Calculated properties

Compound; Space group; Functional; Result
La₂Ge₃N₄; P4̄2₁m, No. 113; r²SCAN; E_f -0.77 eV per atom
NbTi₂O₅; Pc, No. 7; r²SCAN+U; "density ρ 5.09 g/cm^3; ΔE vs. competing phases 30 meV/atom"
MoSiO₅; P2₁/c, No. 14; r²SCAN+rVV10; volume per atom 13.1 Å³ per atom
MnCo₂SiO₆; P2/c, No. 13; r²SCAN+U; E_f -1.84 eV per atom
Ba₃Fe₆O₂₀As₄; P1̄, No. 2; r²SCAN+U; theoretical min. direct gap 2.29 eV
ScTe₂; P3̄m1, No. 164; r²SCAN+rVV10; volume per atom 30.2 Å³ per atom
CuPt2ScO6; P-1; PET-OMat, harmonic, on a structure that the potential relaxed and DFT didn't; "lowest zone-center optical phonon frequency (MLIP, imaginary shown as negative) 73 cm⁻¹; highest Γ-point phonon frequency without LO-TO splitting (machine-learning potential) 735 cm⁻¹; lowest phonon frequency at cell-doubling wavevectors from a machine-learning potential (negative if imaginary) 35 cm⁻¹; largest imaginary phonon frequency from a machine-learning potential (given as negative, 0 if none) 0 cm⁻¹; MLIP maximum phonon frequency 735 cm⁻¹; average vibrational frequency calculated with a machine-learned force field 360 cm⁻¹"
MnV₅Nb₂SiB₄; I4cm, No. 108; r²SCAN; E_f -0.70 eV per atom